DFT results

| Compound | Symmetry | Case | Theory | Remark | Spin-up residual resistivity (spin parallel to the initial moments) [uOhm cm] | Residual electrical resistivity of the down-spin subband alone (initial moments taken as spin up) [uOhm cm] |
|---|---|---|---|---|---|---|
| Cr3Si | Pm-3n | randomly placed Cr vacancies, 6.2 per 100 lattice sites, or 8% of the Cr sites, begun with parallel moments, atoms at rest, averaged over directions | r²SCAN + Kubo-Greenwood on PBEsol geometries | from only one cell; some moments ended antiparallel, which may not be the lowest order; this functional tends to overestimate metals' moments | 240 | 230 |
| FeSi$_2$ | P4/mmm | randomly located silicon vacancy defects (V_Si), 6.2 per 100 lattice sites, or 9% of the Si sites, begun with parallel moments, atoms at rest, averaged over directions | r²SCAN + Kubo-Greenwood on PBEsol geometries | the host has few or slow carriers, so it may be off severalfold; some moments ended antiparallel, which may not be the lowest order; not fully relaxed; this functional tends to overestimate metals' moments | 270 | 400 |